First-principles data

compound & symmetry & theory & theoretical bandgap energy [eV] \\
\hline
Ti$_5$Ga$_2$C$_3$ & R$\bar{3}$m, #166 & DFT (LDA) & 0.0 \\